First-principles data

According to r²SCAN, Bi substituting for Ge in NbGe2 (P3212) (1 in 18) has an average DOS within approximately ±0.4 eV of the Fermi level of 0.344 states/eV per atom.

At the GGA-PBEsol level, W₃AgRh₈ (P1) (widely separated impurity pair) (remark: doubtful: the average over energy may be far from the value at the Fermi level itself, and can even change the other way) shows an average DOS within approximately ±0.4 eV of the Fermi level of 0.695 states/eV per atom.

According to r²SCAN+rVV10, Co₂PtNi (I4/mmm) has an average DOS within approximately ±0.4 eV of the Fermi level of 0.806 states/eV per atom, an electron spin polarization in an energy window around EF of -65.39 % and a largest on-site spin moment of 2.085 μB.

At the HSE level, Ba₈Bi₅Te (I4̄) shows an average DOS within approximately ±0.4 eV of the Fermi level of 0.612 states/eV per atom.

According to r²SCAN, a neutral Zn-on-Pt antisite defect in NbRhPtZn (I4̄m2) (cell size N_atoms = 32) has an average DOS within approximately ±0.4 eV of the Fermi level of 0.449 states/eV per atom.

According to r²SCAN, a neutral Mo vacancy in WMo2CrN4 (P-6m2) (32-atom cell) has an average DOS within approximately ±0.4 eV of the Fermi level of 0.503 states/eV per atom.

According to WC, P at the O position in Cu₆ZnO₈ (I4/mmm) (on 1 of 16 sublattice sites) has an average DOS within approximately ±0.4 eV of the Fermi level of 0.407 states/eV per atom.

According to OFR2, Ga at the Ge position (site 1 of 3) in HfCo₆Ge₄Si₂ (P312) (on 1 of 12 sublattice sites) (remark: doubtful: the cells may differ in a second way, such as a distortion that only some of them made, so their differences needn't come from the stated change) has an average DOS within approximately ±0.4 eV of the Fermi level of 0.589 states/eV per atom.

At the r²SCAN level, Sn at the C position (next to 4 Nb) in ZrNb₂Si₂C₅ (P3m1) (on 1 of 20 sublattice sites) shows an average DOS within approximately ±0.4 eV of the Fermi level of 0.242 states/eV per atom.

According to TPSS, Nb substituting for Rh in CsCl-type RhIn (Pm-3m) (1 in 16) has an average DOS within approximately ±0.4 eV of the Fermi level of 0.509 states/eV per atom.

According to LDA, Sn substituting for Sb (site 2 of 2) in Sc4AsSb3 (Cmmm) (1 in 12) has an average DOS within approximately ±0.4 eV of the Fermi level of 0.252 states/eV per atom.

According to HSE, V₂CSi (P6₃/mmc) has an average DOS within approximately ±0.4 eV of the Fermi level of 0.307 states/eV per atom.

According to GGA-PBEsol, a neutral C-on-N antisite defect (site 1 of 3) in Ta₄WC₂N₃ (Cm) (cell size N_atoms = 30) has an average DOS within approximately ±0.4 eV of the Fermi level of 0.361 states/eV per atom.

According to r²SCAN, Ga at the Co position (site 1 of 2) in Co₄PtNi₁₅ (P4/mmm) (doped with 12.5% gallium) has an average DOS within approximately ±0.4 eV of the Fermi level of 1.030 states/eV per atom, an electron spin polarization in an energy window around EF of -70.27 %, a total spin magnetic moment of the cell of 35.26 μB and a largest on-site spin moment of 2.082 μB.

According to revTPSS, Ta2VSi2 (P4/mbm) has an average DOS within approximately ±0.4 eV of the Fermi level of 0.624 states/eV per atom.

According to r²SCAN, a neutral Sn vacancy in Mg3Ag3Sn (P63/m) (28-atom cell) has an average DOS within approximately ±0.4 eV of the Fermi level of 0.311 states/eV per atom.

At the GGA-PBEsol level, CoAg₂Al₂ (Fmmm) shows an average DOS within approximately ±0.4 eV of the Fermi level of 0.790 states/eV per atom, an electron spin polarization in an energy window around EF of -54.32 % and a largest on-site spin moment of 1.719 μB.

At the HSE level, a neutral Sn vacancy (site 1 of 2) in Ag12InSn3 (P4/mmm) (32-atom cell) (remark: doubtful) shows an average DOS within approximately ±0.4 eV of the Fermi level of 0.286 states/eV per atom.

According to r²SCAN, PdNiSn4 (P4/mmm) has an average DOS within approximately ±0.4 eV of the Fermi level of 0.403 states/eV per atom.

At the GGA-PBEsol level, NbCrB₈ (C2/m) shows an average DOS within approximately ±0.4 eV of the Fermi level of 0.226 states/eV per atom, a Voigt–Reuss–Hill shear modulus of 219.1 GPa, a VRH-averaged elastic modulus E of 516.2 GPa, a highest Γ-point phonon frequency of the simulation cell of 932.2 1/cm, a ΔE_mix vs. Immm CrB₄ and Immm NbB₄ of 53.54 meV per atom and a νH of 0.178.

According to r²SCAN, a neutral Ir-on-Mg antisite in Mg3Y3IrAgCu (P3) (27-atom cell) has an average DOS within approximately ±0.4 eV of the Fermi level of 0.676 states/eV per atom.

At the r²SCAN+rVV10 level, Ni at the Pd position (next to 2 Bi, 2 Mn and 8 Pd) in MnPd₆Bi (P4/mmm) (on 1 of 24 sublattice sites) shows an average DOS within approximately ±0.4 eV of the Fermi level of 0.565 states/eV per atom, an electron spin polarization in an energy window around EF of -10.82 %, a total spin magnetic moment of the cell of 20.63 μB and a largest on-site spin moment of 4.332 μB.

At the HSE level, W₃O₈ (P2/c) shows an average DOS within approximately ±0.4 eV of the Fermi level of 0.231 states/eV per atom.

At the r²SCAN level, Al at the Zn position in Ti₂Pt₃Zn₂ (R3̄m) (on 1 of 8 sublattice sites) shows an average DOS within approximately ±0.4 eV of the Fermi level of 0.524 states/eV per atom.

According to LDA, ZrMn₆GaGe₅ (P6̄m2) has an average DOS within approximately ±0.4 eV of the Fermi level of 0.577 states/eV per atom, an electron spin polarization in an energy window around EF of 13.51 % and a largest on-site spin moment of 2.273 μB.

At the BEEF-vdW level, Se at the S position in Ba₂S (P4/nmm) (on 1 of 8 sublattice sites) shows an average DOS within approximately ±0.4 eV of the Fermi level of 0.824 states/eV per atom.

At the r²SCAN level, Rh substituting for Co (12-fold site) in CrCo5As (P4/mmm) (1 in 20) (remark: doubtful) shows an average DOS within approximately ±0.4 eV of the Fermi level of 0.936 states/eV per atom, an electron spin polarization in an energy window around EF of -75.13 %, a total spin magnetic moment of the cell of 7.876 μB and a largest on-site spin moment of 2.655 μB.

According to r²SCAN, Y₂AuCuSi₂ (P6̄m2) has an average DOS within approximately ±0.4 eV of the Fermi level of 0.422 states/eV per atom.

At the HSE12s level, Sc9NbGe6 (P-31m) (far pair) (remark: doubtful: the average over energy may be far from the value at the Fermi level itself, and can even change the other way) shows an average DOS within approximately ±0.4 eV of the Fermi level of 0.478 states/eV per atom.

At the LDA level, Y3AlN (Pm-3m) shows an average DOS within approximately ±0.4 eV of the Fermi level of 0.393 states/eV per atom.

According to GGA-PBEsol, In at the Ga position in Ti₄NiGaN₂ (P6̄m2) (on 1 of 4 sublattice sites) has an average DOS within approximately ±0.4 eV of the Fermi level of 0.634 states/eV per atom.

At the BEEF-vdW level, tetragonal chromium monoboride shows an average DOS within approximately ±0.4 eV of the Fermi level of 0.666 states/eV per atom.